Simulation summary

Bi on Si's site in beta-Si3N4 (P63/m) (net spin 1 μB at charge -2 and 0 μB at charge -3) was studied in r2SCAN meta-GGA (remark: it has rearranged away from the named sites; such energies were too low in their lab check), where its vertical absorption energy for exciting an electron from the defect at charge -3 to the conduction band equals 1.83 eV and its vertical transition energy for radiative hole capture, initial charge state -3 equals 3.16 eV.
Within HISS, an O vacancy with added 2 F near the interface of amorphous HfO2 on amorphous InGa3Zn2O8 (2.0 Å into the amorphous HfO2 from interface 1) (remark: one site in one model; includes a wider rearrangement of the stack; a lower structure may be missing; not checked against measurements) is found to have an Eb relative to 2 free F atoms (positive if bound), at fixed charge q = +2 of 5.46 eV, a binding energy of 2 F relative to free atoms (positive = bound), with the Fermi level at the valence band maximum of amorphous InGa3Zn2O8 of 5.46 eV, an EB (positive = exothermic binding) from 2 atomic F, midgap EF in a-InGa3Zn2O8 of 5.46 eV and a total detachment energy of 2 F to free atoms, Fermi level at the conduction band edge of amorphous InGa3Zn2O8 of 8.56 eV.
An O atom (bonded to 3 In and 1 Ga; 3.81 Å from the defect) at interstitial H (charge -1; as a hydroxyl; nearest metals Ga at 2.4 Å, In at 2.4 Å, Zn at 2.6 Å, In at 2.8 Å and In at 3.1 Å) in a-InGaZnO (In:Ga:Zn = 10:1:1) was studied in r2SCAN meta-GGA (remark: not checked against measurements; a learned potential made the glass; metals trap two of the electrons, and in HSE06 such forms are almost never as stable as charge +1; includes a lasting rearrangement of the glass; without the cell's charged background, about 0.2 eV higher per unit of positive charge; with the core hole its sign may differ), where its O 1s BE shift (initial state only) vs. mean O BE of the defect-free film equals 0.25 eV and its O 1s binding energy shift without final-state effects, relative to the same atom in the absence of the defect equals 0.19 eV.
an isolated neutral Ga–As atom pair (lowest state found, referenced to the free atoms) was studied in scalar-relativistic LDA (remark: not checked against measurements), where its interaction energy at a separation of 1.2 Å equals 37.87 eV, its interaction energy at a separation of 1.3 Å equals 23.13 eV, its interaction energy at a separation of 1.4 Å equals 13.65 eV, its interaction energy at a separation of 1.5 Å equals 7.481 eV, its interaction energy at a separation of 1.6 Å equals 3.486 eV and its interaction energy at a separation of 1.8 Å equals -0.619 eV.